Calculated properties

Calculations on Ag7InP8O28 (C2) with r²SCAN yield a cell volume per atom of 12 Å^3/atom. With r2SCAN+rVV10, we obtain for Ca3Au2Bi2 (Immm) an E_form of -0.8 eV/atom. Calculations on MgHo2Te4 (Fd-3m) with r2SCAN+rVV10 yield a K0 of 46 GPa. With r²SCAN, we obtain for a (150)-oriented ScSi3 surface (Cmcm) a workfunction of 4.3 eV. Calculations on a (10-10)-oriented Al3PdGd2 surface (P63/mmc) with r²SCAN yield a surface energy of 1.2 J m-2. Calculations on V15SnCa16O48 (P-1) with r2SCAN+U (remark: the magnetic order is undecided) yield a largest local moment of 0.84 μB, a volume magnetization μ0M of 0.20 T and a min(E_non-FM) − EFM of 0.0 meV per magnetic atom. Calculations on Ag2PdY (Pmmn) with r²SCAN yield a shear modulus of 36 GPa and a modulus of elasticity in tension of 96 GPa. Calculations on VKN2 (Pbca) with r²SCAN yield a cell volume per atom of 16 Å^3/atom. Calculations on CsTb2Ag3Se5 (Cmcm) with HSE (remark: 4f levels left out) yield a calculated band gap Eg of 2.1 eV. Calculations on GdLiTe2 (R-3m) with r²SCAN yield a cell volume per atom of 30 Å^3/atom. With G0W0 with spin-orbit coupling, we obtain for InYTe3 (Ama2) a calculated band gap Eg of 1.6 eV. With r2SCAN+rVV10, we obtain for a (101)-oriented RhMg8Cu16Ge7Te32 surface (I-42m) a surface energy of 0.5 J m-2. With DD-RSH-CAM with spin-orbit coupling, we obtain for scheelite HfGeO4 a calculated band gap Eg of 7.5 eV. Calculations on a (110)-oriented Cd4SeS3 surface (P-43m) with r2SCAN+rVV10 yield a semi-local DFT electron affinity (EA) of 4.87 eV and an IE (semilocal DFT) of 6.23 eV. With the study of a defect in HSE06 (with r2SCAN's lattice and size correction), we obtain for the point defect In_Sn in SnGe4O9 (C2) a HSE06 donor charge transition level below the conduction band minimum of 2.88 eV, an acceptor transition level of the defect above the valence band maximum (HSE06) of 2.41 eV and a HSE06 depth of the defect's deepest level from the nearer band edge of 2.34 eV. With r²SCAN, we obtain for a (210)-oriented Al3Ru4B2 surface (P4/mmm) a workfunction of 4.2 eV. Calculations on a neutral O vacancy in NiGeTeO6 (P-31c) (O-rich) with r2SCAN+U yield an E_form of 3.2 eV. With r2SCAN+rVV10, we obtain for Bi4Ba4Se11 (Pnnm) a D_calc of 6.34 g/cm^3, an energy above the lowest-energy combination of other phases of 28 meV per atom and a cohesive energy of 3.82 eV/atom. With r²SCAN, we obtain for CoMn3Sc2 (Cmcm) a net magnetization of 0.4 Bohr magnetons per atom. Calculations on langasite-type TaGa3Ca3Si2O14 with r²SCAN yield a calculated band gap Eg of 4.7 eV. With r²SCAN, we obtain for Zr6F (P-31m) (without spin polarization) a D_calc of 6.43 g/cm^3, a cohesive energy of 5.62 eV/atom and an electronic density of states at the Fermi level N(EF) of 0.597 per eV per atom. Calculations on Hg2GeS4 (I-42m) with HSE yield an E_form of -0.3 eV/atom. With PET-MAD, we obtain for a (111)-oriented Pt2Sr surface (Fd-3m) an E_ads(H2, molecular) (MLIP energies and geometries) of -0.14 eV. With DD-r2SCANH, we obtain for zircon-type VScO4 a DD-r²SCANH direct–fundamental gap difference Eg,dir − Eg of 0.00 eV. With a learned potential, at 300 K with vibrations, on a structure that the potential relaxed and DFT didn't, we obtain for Ti2V3C4 (C2/m) a mean atomic volume at T = 300 K from a machine-learned force field with lattice vibrations of 10.29 Å^3/atom. With r2SCAN+D4, we obtain for AsPO4 (Pnma) an E_form of -1.9 eV/atom. With r2SCAN+rVV10, we obtain for Ir2SrGe2 (I4/mmm) a cell volume per atom of 19 Å^3/atom. Calculations on Mg2SnSiAs4 (I-4) with HSE yield a hole Fermi surface complexity factor (HSE06) of 1.0, a minimum effective mass of holes over all directions at the HSE06 level of 0.48 m₀, a largest principal hole effective mass (HSE06) of 0.68 m₀, a HSE06 minimum direct VB1–VB2 splitting near the VBM of 0.04 eV, an assured hole complexity factor calculated with the HSE06 hybrid functional of 1.0 and an assured HSE06 hole DOS effective mass of 0.59 m₀. Calculations on SrAcBi6 (P4/mmm) with r2SCAN+rVV10 yield a D_calc of 10.16 g/cm^3, an energy above the lowest-energy combination of other phases of 21 meV per atom, a cohesive energy of 3.21 eV/atom and an electronic density of states at the Fermi level N(EF) of 0.46 per eV per atom. Calculations on KPaO3 (Pm-3m) with r²SCAN yield a K0 of 144 GPa. Calculations on LuAlO3 (P63cm) with r²SCAN yield a net magnetization of 0.0 Bohr magnetons per atom. Calculations on Zr3C (R-3m) with GGA-PBEsol yield an E_form of -0.4 eV/atom.